First-principles data

Cd4S3Se in Pmm2 by PET-MAD-S 1.6 (machine-learned potential) => formation energy -0.81 eV per atom
Si2Ge3 in R3m by DFT-r2SCAN => formation energy 0.01 eV per atom
ZrCoGe2Si2 in R3m by r2SCAN+rVV10 => formation energy -0.34 eV per atom
Zr2N2O in I4/mmm by DFT (LDA) => formation energy -2.45 eV per atom